Calculated properties

[WC] Li3F2Cl (space group P-3m1): modulus of rigidity (Hill average) = 21.88 GPa, aggregate Young's modulus Y (VRH) = 56.93 GPa, c11 = 91.63 GPa, c12 = 39.07 GPa, c13 = 20.03 GPa
[GFN1-xTB (tight binding)] Sn3Si7 (space group R3m): modulus of rigidity (Hill average) = 27.36 GPa, aggregate Young's modulus Y (VRH) = 72.10 GPa, c11 = 99.50 GPa, c12 = 41.86 GPa, c13 = 45.76 GPa, c33 = 132.9 GPa
[PET-OMat-S (machine-learned potential)] Zn4Ag3 (space group I4/mmm): modulus of rigidity (Hill average) = 22.32 GPa, aggregate Young's modulus Y (VRH) = 61.36 GPa, c11 = 115.9 GPa, c12 = 59.11 GPa, c13 = 76.91 GPa, c33 = 82.79 GPa
[DFT-PBEsol] Sr2Ca2Pb2P2BiSb (space group Cm): modulus of rigidity (Hill average) = 8.25 GPa, aggregate Young's modulus Y (VRH) = 22.91 GPa, isotropic Poisson ratio (VRH) = 0.388, polycrystalline P-wave velocity = 2.839 km/s, transverse elastic wave velocity in the polycrystal = 1.213 km/s